Task: estimate the r2SCAN result for AgCu$_2$F$_8$Ru (P$\bar{1}$, no. 2).
Answer: elastic stiffness C44 19.7 GPa, elastic stiffness C55 12.8 GPa, elastic stiffness C66 39.9 GPa, elastic stiffness C14 1.1 GPa, elastic stiffness C15 -3.8 GPa and elastic stiffness C16 -10.0 GPa